First-principles data

compound & symmetry & system & method & result \\
\hline
Al2Ga5PAs6 & I-4m2 & - & PBEsol & lattice parameter a 3.987 angstrom; lattice parameter c 39.35 angstrom \\
SrZnO2 & P3121 & P substituting for O, 1 in 18 & r²SCAN & lattice parameter a 5.695 angstrom; lattice parameter c 6.532 angstrom; average distance from the impurity site to the 2 nearest atoms 2.316 angstrom; per-atom volume change ΔV/V0 2.055 % \\